Simulation summary

At the RPBE level, interstitial oxygen at an asymmetric 22° grain boundary in hexagonal close-packed ruthenium, boundary planes (10 -9 -1 7)/(5 -11 6 7) (site ranked 1 of 136 from the most stable by a learned potential, 0.84 solute atoms per nm²) (remark: not checked against measurements) shows a segregation energy from its most stable site in bulk Ru (negative if bound) of -2.25 eV.